Computed values

Formula	Symmetry	Theory	Mass density [g/cm³]	ΔE vs. competing phases [meV per atom]	Cohesive energy (E_coh) [eV atom⁻¹]
Nb3MnFe4Sb4	P-43m	r2SCAN	8.30	73	4.44